First-principles data

Zr2TiO6 (100) surface (space group P42/mnm, tetragonal), slab thickness = 4.8 Å by PET-MAD-S 1.6+D3(BJ) (machine-learned potential) -> specific surface energy 1.3 J m⁻²